Relaxed structures from a DFT study of Ir(EtCp)(cod) adsorbed on Ir(211) precovered with 5.5 H per nm²

They can include metastable forms and reference structures, such as a clean host or a free molecule. Learned potentials proposed many of the starting structures, and made any amorphous part.

A slab (C15H31Ir121), relaxed in rev-vdW-DF2 with the first 60 atoms held:
167
Lattice="13.643 0 0 -2.7286 13.3674 0 0 0 30" pbc="T T F"
Ir 6.822 0 6
Ir -0.273 1.337 6
Ir 6.276 2.674 6
Ir -0.819 4.01 6
Ir 5.73 5.347 6
Ir -1.364 6.684 6
Ir 5.184 8.02 6
Ir -1.91 9.357 6
Ir 4.639 10.694 6
Ir -2.456 12.031 6
Ir 2.183 0.446 6.788
Ir 8.732 1.782 6.788
Ir 1.637 3.119 6.788
Ir 8.186 4.456 6.788
Ir 1.091 5.792 6.788
Ir 7.64 7.129 6.788
Ir 0.546 8.466 6.788
Ir 7.094 9.803 6.788
Ir 0 11.139 6.788
Ir 6.549 12.476 6.788
Ir 11.187 0.891 7.575
Ir 4.093 2.228 7.575
Ir 10.642 3.565 7.575
Ir 3.547 4.901 7.575
Ir 10.096 6.238 7.575
Ir 3.002 7.575 7.575
Ir 9.55 8.912 7.575
Ir 2.456 10.248 7.575
Ir 9.004 11.585 7.575
Ir 1.91 12.922 7.575
Ir 0 0 8.363
Ir 6.549 1.337 8.363
Ir -0.546 2.674 8.363
Ir 6.003 4.01 8.363
Ir -1.091 5.347 8.363
Ir 5.457 6.684 8.363
Ir -1.637 8.02 8.363
Ir 4.912 9.357 8.363
Ir -2.183 10.694 8.363
Ir 4.366 12.031 8.363
Ir 9.004 0.446 9.151
Ir 1.91 1.782 9.151
Ir 8.459 3.119 9.151
Ir 1.364 4.456 9.151
Ir 7.913 5.792 9.151
Ir 0.819 7.129 9.151
Ir 7.367 8.466 9.151
Ir 0.273 9.803 9.151
Ir 6.822 11.139 9.151
Ir -0.273 12.476 9.151
Ir 4.366 0.891 9.938
Ir 10.914 2.228 9.938
Ir 3.82 3.565 9.938
Ir 10.369 4.901 9.938
Ir 3.274 6.238 9.938
Ir 9.823 7.575 9.938
Ir 2.729 8.912 9.938
Ir 9.277 10.248 9.938
Ir 2.183 11.585 9.938
Ir 8.732 12.922 9.938
Ir 13.343 1.331 10.724
Ir 6.255 2.664 10.707
Ir 12.798 4.011 10.7
Ir 5.698 5.341 10.71
Ir 12.253 6.678 10.699
Ir 5.156 8.02 10.707
Ir 11.707 9.361 10.721
Ir 4.611 10.692 10.712
Ir 11.168 12.02 10.718
Ir 4.077 13.362 10.713
Ir 0.518 8.463 11.45
Ir 2.147 0.434 11.491
Ir 8.696 1.764 11.479
Ir 1.601 3.099 11.485
Ir 8.141 4.441 11.467
Ir 1.07 5.783 11.459
Ir 7.594 7.12 11.464
Ir 7.059 9.804 11.461
Ir -0.042 11.144 11.484
Ir 6.52 12.472 11.48
Ir 11.188 0.889 12.281
Ir 4.094 2.218 12.277
Ir 10.646 3.554 12.264
Ir 3.556 4.897 12.278
Ir 10.099 6.23 12.251
Ir 3.014 7.578 12.274
Ir 9.562 8.908 12.259
Ir 2.464 10.256 12.275
Ir 9.014 11.602 12.272
Ir 1.895 12.924 12.282
Ir 13.63 0.021 13.136
Ir 6.577 1.33 13.139
Ir 13.077 2.697 13.134
Ir 6.024 4.017 13.126
Ir -1.079 5.349 13.093
Ir 5.48 6.69 13.133
Ir -1.623 8.019 13.097
Ir 4.91 9.359 13.103
Ir 4.368 12.039 13.107
Ir 11.462 10.661 13.307
Ir 9.01 0.471 13.831
Ir 1.866 1.768 13.835
Ir 8.459 3.115 13.78
Ir 1.338 4.477 13.768
Ir 7.904 5.787 13.774
Ir 0.783 7.12 13.772
Ir 7.339 8.47 13.783
Ir 0.285 9.761 13.764
Ir 6.771 11.092 13.815
Ir -0.341 12.484 13.877
Ir 10.273 4.904 14.494
Ir 9.735 7.542 14.497
Ir 9.151 10.173 14.52
Ir 4.275 0.868 14.592
Ir 10.869 2.312 14.615
Ir 3.713 3.544 14.574
Ir 3.176 6.234 14.578
Ir 2.642 8.899 14.554
Ir 2.103 11.547 14.555
Ir 8.775 12.857 14.601
H 6.03 1.245 14.811
H 5.457 3.894 14.808
H 4.934 6.563 14.808
H 6.877 12.494 15.037
Ir 13.265 1.388 15.487
H 10.618 6.333 15.478
C -1.879 10.708 15.49
H 2.871 10.336 15.626
H 4.168 2.248 15.741
H 3.616 4.918 15.73
H 3.185 7.627 15.708
H -1.209 9.867 15.743
H 2.121 12.939 15.7
H 0.89 3.805 15.781
C -1.307 12.076 15.753
H 12.559 4.955 15.968
C 10.398 10.613 16.12
C 9.956 12.04 16.267
C -2.451 12.902 16.343
C 0.143 3.318 16.445
H -0.429 12.067 16.42
C 10.894 2.531 16.754
C 12.737 4.317 16.852
H 10.049 7.764 16.933
H 11.117 0.461 16.95
H 9.825 2.363 16.987
C 11.739 1.352 17.102
H 1.748 2.038 17.056
H 11.747 8.274 17.119
H 9.247 12.153 17.096
C 0.686 2.261 17.212
H 10.634 4.628 17.206
C 11.378 3.828 17.371
C 10.265 9.859 17.448
H -2.201 13.137 17.389
C 10.729 8.414 17.514
H -0.439 4.986 17.604
H 9.213 9.924 17.775
H 10.848 10.454 18.181
C 12.391 1.255 18.487
H 11.418 3.682 18.468
C 0.12 1.94 18.582
H 10.712 8.051 18.553
H 12.507 0.186 18.725
H 0.825 1.306 19.139
H 0.051 2.885 19.148
H 11.69 1.649 19.244

A slab (C15H31Ir121), relaxed in rev-vdW-DF2 with the first 60 atoms held:
167
Lattice="13.643 0 0 -2.7286 13.3674 0 0 0 30" pbc="T T F"
Ir 6.822 0 6
Ir -0.273 1.337 6
Ir 6.276 2.674 6
Ir -0.819 4.01 6
Ir 5.73 5.347 6
Ir -1.364 6.684 6
Ir 5.184 8.02 6
Ir -1.91 9.357 6
Ir 4.639 10.694 6
Ir -2.456 12.031 6
Ir 2.183 0.446 6.788
Ir 8.732 1.782 6.788
Ir 1.637 3.119 6.788
Ir 8.186 4.456 6.788
Ir 1.091 5.792 6.788
Ir 7.64 7.129 6.788
Ir 0.546 8.466 6.788
Ir 7.094 9.803 6.788
Ir 0 11.139 6.788
Ir 6.549 12.476 6.788
Ir 11.187 0.891 7.575
Ir 4.093 2.228 7.575
Ir 10.642 3.565 7.575
Ir 3.547 4.901 7.575
Ir 10.096 6.238 7.575
Ir 3.002 7.575 7.575
Ir 9.55 8.912 7.575
Ir 2.456 10.248 7.575
Ir 9.004 11.585 7.575
Ir 1.91 12.922 7.575
Ir 0 0 8.363
Ir 6.549 1.337 8.363
Ir -0.546 2.674 8.363
Ir 6.003 4.01 8.363
Ir -1.091 5.347 8.363
Ir 5.457 6.684 8.363
Ir -1.637 8.02 8.363
Ir 4.912 9.357 8.363
Ir -2.183 10.694 8.363
Ir 4.366 12.031 8.363
Ir 9.004 0.446 9.151
Ir 1.91 1.782 9.151
Ir 8.459 3.119 9.151
Ir 1.364 4.456 9.151
Ir 7.913 5.792 9.151
Ir 0.819 7.129 9.151
Ir 7.367 8.466 9.151
Ir 0.273 9.803 9.151
Ir 6.822 11.139 9.151
Ir -0.273 12.476 9.151
Ir 4.366 0.891 9.938
Ir 10.914 2.228 9.938
Ir 3.82 3.565 9.938
Ir 10.369 4.901 9.938
Ir 3.274 6.238 9.938
Ir 9.823 7.575 9.938
Ir 2.729 8.912 9.938
Ir 9.277 10.248 9.938
Ir 2.183 11.585 9.938
Ir 8.732 12.922 9.938
Ir 13.343 1.332 10.722
Ir 6.255 2.663 10.706
Ir 12.798 4.01 10.699
Ir 5.696 5.34 10.71
Ir 12.251 6.677 10.705
Ir 5.154 8.019 10.709
Ir 11.704 9.361 10.72
Ir 4.61 10.69 10.712
Ir 11.167 12.022 10.714
Ir 4.076 13.362 10.713
Ir 2.147 0.436 11.492
Ir 8.695 1.766 11.476
Ir 1.601 3.099 11.485
Ir 8.139 4.441 11.467
Ir 1.067 5.783 11.46
Ir 7.594 7.118 11.464
Ir 0.508 8.462 11.461
Ir 7.058 9.797 11.457
Ir -0.042 11.146 11.482
Ir 6.519 12.473 11.469
Ir 11.188 0.891 12.28
Ir 4.094 2.218 12.277
Ir 10.646 3.558 12.27
Ir 3.552 4.896 12.277
Ir 10.098 6.224 12.259
Ir 3.014 7.579 12.274
Ir 9.557 8.904 12.255
Ir 2.466 10.258 12.274
Ir 9.015 11.609 12.27
Ir 1.898 12.925 12.28
Ir 13.631 0.023 13.136
Ir 6.587 1.329 13.146
Ir 13.075 2.698 13.134
Ir 6.015 4.008 13.12
Ir -1.081 5.343 13.096
Ir 5.482 6.691 13.136
Ir -1.607 8.024 13.118
Ir 4.913 9.362 13.104
Ir 4.387 12.041 13.123
Ir -2.179 10.68 13.278
Ir 9.039 0.438 13.812
Ir 1.863 1.77 13.838
Ir 8.451 3.117 13.779
Ir 1.339 4.477 13.772
Ir 7.894 5.775 13.773
Ir 0.801 7.117 13.776
Ir 7.34 8.473 13.78
Ir 0.302 9.78 13.768
Ir 6.785 11.126 13.787
Ir -0.336 12.489 13.877
Ir 10.258 4.886 14.509
Ir 9.714 7.536 14.514
Ir 9.138 10.191 14.494
Ir 4.278 0.869 14.591
Ir 10.847 2.288 14.612
Ir 3.713 3.544 14.575
Ir 3.183 6.233 14.58
Ir 2.651 8.901 14.555
Ir 2.114 11.553 14.554
Ir 8.743 12.848 14.591
H 6.032 1.243 14.816
H 5.455 3.891 14.807
H 4.945 6.56 14.81
H 11.435 7.956 14.79
Ir 13.25 1.376 15.48
C -1.884 10.706 15.461
H 2.889 10.34 15.62
H 4.168 2.248 15.742
H 3.618 4.917 15.732
H 10.264 6.289 15.654
H 3.202 7.632 15.706
H -1.212 9.868 15.72
C -1.322 12.071 15.741
H 2.123 12.942 15.703
H 0.856 3.802 15.788
H 12.494 4.918 15.959
C 10.393 10.59 16.09
C 9.945 12.004 16.273
C -2.473 12.884 16.334
C 0.111 3.308 16.45
H -0.448 12.06 16.414
C 10.867 2.491 16.753
H 11.099 0.422 16.925
C 12.691 4.294 16.851
H 9.8 2.316 16.986
H 10.744 8.696 17.037
C 11.719 1.314 17.088
H 1.72 2.035 17.062
H 8.241 8.981 17.136
H 9.23 12.114 17.095
C 0.656 2.251 17.215
H 10.593 4.578 17.244
C 10.301 9.67 17.307
C 11.347 3.784 17.384
H -2.222 13.126 17.377
H -0.493 4.983 17.589
C 8.899 9.457 17.878
H 10.958 10.107 18.087
H 8.429 10.403 18.186
C 12.367 1.21 18.474
H 11.406 3.621 18.477
C 0.085 1.916 18.58
H 12.498 0.142 18.704
H 8.942 8.806 18.763
H 0.797 1.291 19.139
H 11.657 1.588 19.232
H -0.002 2.858 19.15
